Mo<sub>2</sub>V<sub>2</sub>S<sub>3</sub>Se<sub>5</sub> (space group Pm, No. 6), chromium atom occupying a molybdenum lattice site (next to 4 S and 2 Se), 1 in 4; r²SCAN+rVV10 (remark: doubtful: the cells may be in different spin or electronic states, so their differences needn't come from the stated change); DOS near E<sub>F</sub> (about ±0.4 eV) 0.367 states/eV per atom; total magnetization of the cell 3.285 Bohr magnetons
TaCo<sub>2</sub>Cu (space group P4/mmm, No. 123); r²SCAN; DOS near E<sub>F</sub> (about ±0.4 eV) 0.277 states/eV per atom
TiNb<sub>6</sub>Ga (space group Amm2, No. 38), tungsten atom occupying a titanium lattice site, 1 in 4; r²SCAN+SOC; DOS near E<sub>F</sub> (about ±0.4 eV) 0.972 states/eV per atom
L21 NbRu<sub>2</sub>Al, bismuth atom occupying a niobium lattice site, 1 in 8; HSE; DOS near E<sub>F</sub> (about ±0.4 eV) 0.023 states/eV per atom